Calculated properties

ferroelectric orthorhombic hafnium dioxide(100) slab, thickness t = 5.3 Å / PET-MAD-S 1.6 (machine-learned potential) / E_surf: 1.41 J/m2